First-principles data

r2SCAN+rVV10 on rev-vdW-DF2 geometries gives an ordered monolayer of the thiol C6HF5S (R-SH → RS* + ½ H2, R = pentafluorophenyl) on adsorbate-free Ru(0001) surface (remark: this kind of calculation missed its lab check; at one density or more, a ring has leant over, and binds through its carbons) a most stable coverage by energy per molecule (among 2.65, 3.17 and 3.97) of 2.65 molecules/nm².